compound	space group	case	functional	remark	result
Au2O(SeO3)2	Pba2	interstitial H	r2SCAN+rVV10 with HSE06 band edges	-	(+1/0) donor level above the valence band 2.06 eV; donor ionization energy (+1/0) 0.94 eV; acceptor ionization energy (0/−1) 2.59 eV; (0/−1) acceptor level below the conduction band 0.40 eV
ordered MgBr$_{0.5}$Cl$_{1.5}$	No. 166	Mg interstitial (Mg$_\text{i}$)	r2SCAN+rVV10 with HSE06 band edges	further charges may be stable	spectral width of the emission at T = 300 K (h⁺ capture, initial q = +1) 0.56 eV
gallium vanadium oxide Ga$_2$V$_2$O$_7$	No. 15	(10$\bar{1}$)-oriented surface, terminated by 2 O, with V (out of GaV), Ga (out of GaV) and O beneath	r2SCAN+U	-	E$_{surf}$ 0.8 J/m^2
KTaP2O6(P2O7)	P212121	O vacancy, site 4a at 0.1 0.4 0.92	DD-RSH-CAM	further charges may be stable	(+2/0) transition level above the valence band 4.18 eV; (+2/0) transition level below the conduction band 3.88 eV
magnesium beryllium sulfide MgBeS$_2$	No. 122	H interstitial defect (H$_\text{i}$), under the most favorable growth conditions for the defect	r2SCAN with HSE06 band edges	-	formation energy at the VBM for charge state +1 -0.06 eV; formation energy at the VBM for charge state 0 3.19 eV; formation energy at the VBM for charge state -1 4.60 eV
K1 Na1 Nb1 O5 Pr1	No. 129	(100)-oriented surface, terminated by 2 O, with KNaPrNbO beneath, from the bulk band edges	r²SCAN	4f levels left out	conduction band minimum below the vacuum level 0.6 eV
chromium uranium selenide CrUSe$_4$	No. 10	-	r2SCAN+rVV10	-	exfoliation energy normalised by in-plane area 18.5 meV Å⁻²; energy cost per atom of exfoliating a layer 77 meV/atom; monolayer IP 6.26 eV
filled skutterudite SrRu$_4$Sb$_{12}$	-	(211)-oriented surface, Sb-terminated, with SrRu$_2$ beneath and, on the other side, Sb-terminated, with Sb and Sb beneath	r²SCAN	-	mean surface excess energy per unit area 1.07 J/m^2; mean tensile surface stress τ (in-plane average) 0.3 N/m
Cu2 Hg1 S1 Sn1 Te3	No. 8	(001)-oriented surface, terminated by half a layer of Cu, with 2 Te beneath and, on the other side, terminated by half a layer of Cu, with Te beneath	r2SCAN+rVV10	-	mean surface excess energy per unit area 0.43 J/m^2; mean tensile surface stress τ (in-plane average) 0.0 N/m
indium telluride InTe	No. 166	F substitutional on Te (FTe)	r2SCAN+rVV10 with HSE06 band edges	-	zero-phonon line for electron capture in charge state +1 0.57 eV; E$_{rel}$ (e⁻ capture at q = +1) 0.25 eV; avg. phonon energy (e⁻ capture at q = +1) 10 meV; lower bound on the HR factor for electron capture at charge +1 26.2; classical activation energy for non-radiative electron capture by a centre of charge +1 0.10 eV; luminescence band maximum for radiative capture of an electron by the defect with charge +1 0.32 eV
TiCuGa2	P4/mmm	(111) surface, ending in TiCuGa2 over TiCuGa2	r²SCAN	-	E$_{vac}$ − E$_F$ 4.3 eV
ordered BeSnAs$_{1.5}$P$_{0.5}$	No. 5	Pm substitutional on Sn (PmSn)	r2SCAN with HSE06 band edges	4f levels left out	acceptor ionization energy (0/−1) 0.03 eV; (0/−1) acceptor level below the conduction band 1.33 eV
MgGa2S4	C2/c	(110) surface, ending in S (out of GaS) over Ga (out of GaS), S (out of GaS), Ga (out of GaS) and S	r²SCAN	-	scalar surface stress ½ Tr f (positive if tensile) 0.4 N/m
N4 Si1 Ti6	No. 63	(010)-oriented surface, terminated by 2 Ti, with Si beneath	r²SCAN	-	E$_{surf}$ 2.6 J/m^2
bismuth selenide Bi$_2$Se$_3$	No. 12	(40$\bar{1}$)-oriented surface, Se-terminated, with Bi, Se, Bi and Se beneath	r2SCAN+rVV10	-	theoretical forbidden gap width at the crystal surface 0.60 eV
calcium nitride Ca$_2$N	No. 164	-	r2SCAN+rVV10	-	out-of-plane distance between a layer's outermost nuclei 2.50 Å; strain ε of the layer when freed from the bulk 0.4 %; bulk interlayer spacing 6.43 Å; shortest interlayer contact 4.45 Å
ScRhSi2	Pnma	(101) surface, ending in Sc over Si	r²SCAN	-	outward displacement of the outermost Sc atoms relative to the slab centre -0.07 Å
anatase TiO2	I41/amd	interstitial P, in the growth that favours it most	r2SCAN with HSE06 band edges	further charges may be stable	energy of defect formation with the Fermi level at the gap centre -5.62 eV
barium gallium iridium oxide Ba$_{20}$Ga$_5$Ir$_7$O$_{44}$	No. 6	neutral Ba vacancy (VBa), 1a position, fractional coordinates 0.07, 0, 0.73, barium-rich environment	r²SCAN	-	formation energy without structural relaxation 7.82 eV; change in total magnetic moment 0.0 Bohr magnetons
ordered Cd$_{0.5}$Zn$_{0.5}$Te	No. 8	(31$\bar{3}$)-oriented surface, CdZnTe$_2$-terminated, with CdZnTe$_2$ beneath, from the bulk band edges	HSE	-	conduction band minimum below the vacuum level 3.8 eV
Ge	-	Pt diffusing interstitially, diamond-cubic, neutral	RPA+ on HSE06's orbitals	The program warned of gap_may_close	migration energy E$_m$ for 3D transport 0.46 eV
C1 Mg1 N2	No. 194	Cu substitutional on Mg (CuMg)	r2SCAN with HSE06 band edges	-	number of unpaired electrons in the +1 charge state 2; number of unpaired electrons in the 0 charge state 1; number of unpaired electrons in the -1 charge state 0.00
Ge1 Sb3 Zr5	No. 193	(10$\bar{1}$0)-oriented surface, Sb-terminated, with Zr beneath	r²SCAN	-	E$_{surf}$ 1.2 J/m^2
C$_{10}$H$_{12}$CdN$_4$O$_4$	No. 2	H vacancy (VH), 2i site at (0.32, 0.55, 0.2), in equilibrium with the host's decomposition products	r2SCAN+rVV10 with HSE06 band edges	-	formation energy at the VBM for charge state +1 -0.80 eV; formation energy at the VBM for charge state 0 1.56 eV; formation energy at the VBM for charge state -1 4.37 eV